compound; space group; system; theory; remark; result
MgZn3S4; No. 215; indium incorporated on the magnesium sublattice (In_Mg); the study of a defect in DD-RSH-CAM (with r2SCAN's lattice and size correction); -; "donor ionisation energy EC − ED calculated with DD-RSH-CAM 0.37 eV; defect acceptor level above the VBM (DD-RSH-CAM) 3.99 eV; DD-RSH-CAM depth of the defect's deepest level from the nearer band edge 0.37 eV"
β-cadmium diphosphide; No. 96; interstitial fluorine (F_i); the study of a defect in DD-RSH-CAM (with r2SCAN's lattice and size correction); -; "donor ionisation energy EC − ED calculated with DD-RSH-CAM 1.34 eV; defect acceptor level above the VBM (DD-RSH-CAM) 0.86 eV; DD-RSH-CAM depth of the defect's deepest level from the nearer band edge 0.86 eV"
MgCdSi2P4; No. 82; silver incorporated on the cadmium sublattice (Ag_Cd); the study of a defect in DD-RSH-CAM (with r2SCAN's lattice and size correction); -; "donor ionisation energy EC − ED calculated with DD-RSH-CAM 2.04 eV; defect acceptor level above the VBM (DD-RSH-CAM) 0.71 eV; DD-RSH-CAM depth of the defect's deepest level from the nearer band edge 0.71 eV"
MoO2(NO3)2; P21/c; C on N's site; the study of a defect in DD-RSH-CAM (with r2SCAN+rVV10's lattice and size correction); -; "donor ionisation energy EC − ED calculated with DD-RSH-CAM 5.59 eV; defect acceptor level above the VBM (DD-RSH-CAM) 4.22 eV; DD-RSH-CAM depth of the defect's deepest level from the nearer band edge 2.84 eV"
MgCdSi2As4; No. 82; interstitial nitrogen (N_i); the study of a defect in DD-RSH-CAM (with r2SCAN's lattice and size correction); -; "donor ionisation energy EC − ED calculated with DD-RSH-CAM 1.64 eV; defect acceptor level above the VBM (DD-RSH-CAM) 0.88 eV; DD-RSH-CAM depth of the defect's deepest level from the nearer band edge 0.88 eV"
beta-Ga2O3; C2/m; interstitial Al; a hydrogen-like model (on r2SCAN's band mass); a hydrogen-like estimate; donor ionisation energy EC − ED calculated with DD-RSH-CAM 0.03 eV
β-thallium tellurite; -; interstitial chlorine (Cl_i); the study of a defect in DD-RSH-CAM (with r2SCAN+rVV10's lattice and size correction); -; "donor ionisation energy EC − ED calculated with DD-RSH-CAM 1.93 eV; defect acceptor level above the VBM (DD-RSH-CAM) 1.71 eV; DD-RSH-CAM depth of the defect's deepest level from the nearer band edge 1.71 eV"
GaSiSe; No. 166; silicon antisite on the gallium site (Si_Ga); the study of a defect in DD-RSH-CAM (with r2SCAN+rVV10's lattice and size correction); -; "donor ionisation energy EC − ED calculated with DD-RSH-CAM 0.43 eV; defect acceptor level above the VBM (DD-RSH-CAM) 1.41 eV; DD-RSH-CAM depth of the defect's deepest level from the nearer band edge 0.43 eV"
Mg2TeSe; No. 160; interstitial gold (Au_i); the study of a defect in DD-RSH-CAM (with r2SCAN+rVV10's lattice and size correction); -; "donor ionisation energy EC − ED calculated with DD-RSH-CAM 0.94 eV; defect acceptor level above the VBM (DD-RSH-CAM) 2.50 eV; DD-RSH-CAM depth of the defect's deepest level from the nearer band edge 0.94 eV"
Mg2ZnSeS2; No. 36; interstitial beryllium (Be_i); the study of a defect in DD-RSH-CAM (with r2SCAN's lattice and size correction); -; "donor ionisation energy EC − ED calculated with DD-RSH-CAM 1.27 eV; DD-RSH-CAM depth of the defect's deepest level from the nearer band edge 1.48 eV"
In2TeS5; No. 1; interstitial hydrogen (H_i); the study of a defect in DD-RSH-CAM (with r2SCAN+rVV10's lattice and size correction); -; "donor ionisation energy EC − ED calculated with DD-RSH-CAM 1.21 eV; defect acceptor level above the VBM (DD-RSH-CAM) 1.91 eV; DD-RSH-CAM depth of the defect's deepest level from the nearer band edge 1.21 eV; formation energy of interstitial H⁺ with the Fermi level at the valence band maximum (DD-RSH-CAM, H2 gas reference) -1.20 eV"
As2O3; P21; interstitial F; the study of a defect in DD-RSH-CAM (with r2SCAN+rVV10's lattice and size correction); -; "donor ionisation energy EC − ED calculated with DD-RSH-CAM 3.42 eV; defect acceptor level above the VBM (DD-RSH-CAM) 2.21 eV; DD-RSH-CAM depth of the defect's deepest level from the nearer band edge 2.21 eV"
GeAs2Te4; No. 166; arsenic antisite on the germanium site (As_Ge); a hydrogen-like model (on r2SCAN+rVV10's band mass); a hydrogen-like estimate; "donor ionisation energy EC − ED calculated with DD-RSH-CAM 0.00 eV; DD-RSH-CAM depth of the defect's deepest level from the nearer band edge 0.00 eV"
Zn3SeS2; No. 9; zinc antisite on the selenium site (Zn_Se); the study of a defect in DD-RSH-CAM (with r2SCAN's lattice and size correction); -; "donor ionisation energy EC − ED calculated with DD-RSH-CAM 1.49 eV; defect acceptor level above the VBM (DD-RSH-CAM) 3.08 eV; DD-RSH-CAM depth of the defect's deepest level from the nearer band edge 1.55 eV"
AgInS2 (silver indium sulfide); No. 33; interstitial nitrogen (N_i); the study of a defect in DD-RSH-CAM (in r2SCAN's lattice); -; "donor ionisation energy EC − ED calculated with DD-RSH-CAM 1.48 eV; DD-RSH-CAM depth of the defect's deepest level from the nearer band edge 0.74 eV"
Ga7Te10; No. 155; interstitial zinc (Zn_i); the study of a defect in DD-RSH-CAM (with r2SCAN+rVV10's lattice and size correction); -; "donor ionisation energy EC − ED calculated with DD-RSH-CAM 0.57 eV; DD-RSH-CAM depth of the defect's deepest level from the nearer band edge 0.57 eV"
Ag2In2SiS6; Cc; interstitial Mg; the study of a defect in DD-RSH-CAM (with r2SCAN's lattice and size correction); -; "donor ionisation energy EC − ED calculated with DD-RSH-CAM 0.64 eV; DD-RSH-CAM depth of the defect's deepest level from the nearer band edge 0.64 eV"
4H-silicon carbide; -; copper incorporated on the silicon sublattice (Cu_Si); the study of a defect in DD-RSH-CAM (with r2SCAN's lattice and size correction); -; "donor ionisation energy EC − ED calculated with DD-RSH-CAM 3.30 eV; defect acceptor level above the VBM (DD-RSH-CAM) 1.30 eV; DD-RSH-CAM depth of the defect's deepest level from the nearer band edge 1.60 eV"
Hg2Cd2ZnSe5; No. 119; vacancy on the cadmium sublattice (V_Cd); the study of a defect in DD-RSH-CAM (with r2SCAN+rVV10's lattice and size correction); -; "donor ionisation energy EC − ED calculated with DD-RSH-CAM 0.59 eV; defect acceptor level above the VBM (DD-RSH-CAM) 0.66 eV; DD-RSH-CAM depth of the defect's deepest level from the nearer band edge 0.52 eV"
monoclinic HfO2; P21/c; interstitial Na; the study of a defect in DD-RSH-CAM (with r2SCAN's lattice and size correction); -; "donor ionisation energy EC − ED calculated with DD-RSH-CAM 0.77 eV; defect acceptor level above the VBM (DD-RSH-CAM) 6.21 eV; DD-RSH-CAM depth of the defect's deepest level from the nearer band edge 0.77 eV"
bismuthinite (bismuth sulfide); No. 62; interstitial oxygen (O_i); the study of a defect in DD-RSH-CAM (with r2SCAN+rVV10's lattice and size correction); -; "donor ionisation energy EC − ED calculated with DD-RSH-CAM 0.97 eV; defect acceptor level above the VBM (DD-RSH-CAM) 1.24 eV; DD-RSH-CAM depth of the defect's deepest level from the nearer band edge 0.97 eV"
Y4Al4O11; P1; Mg on Al's site; the study of a defect in DD-RSH-CAM (in r2SCAN's lattice); -; "donor ionisation energy EC − ED calculated with DD-RSH-CAM 3.40 eV; defect acceptor level above the VBM (DD-RSH-CAM) 0.87 eV; DD-RSH-CAM depth of the defect's deepest level from the nearer band edge 0.87 eV"
Ga8As7P; F-43m; interstitial H; the study of a defect in DD-RSH-CAM (with r2SCAN's lattice and size correction); -; "donor ionisation energy EC − ED calculated with DD-RSH-CAM 0.57 eV; defect acceptor level above the VBM (DD-RSH-CAM) 1.06 eV; DD-RSH-CAM depth of the defect's deepest level from the nearer band edge 0.57 eV; formation energy of interstitial H⁺ with the Fermi level at the valence band maximum (DD-RSH-CAM, H2 gas reference) 1.17 eV"
MgCd3S4; P-43m; S vacancy; the study of a defect in DD-RSH-CAM (with r2SCAN+rVV10's lattice and size correction); -; "donor ionisation energy EC − ED calculated with DD-RSH-CAM 1.46 eV; DD-RSH-CAM depth of the defect's deepest level from the nearer band edge 1.46 eV"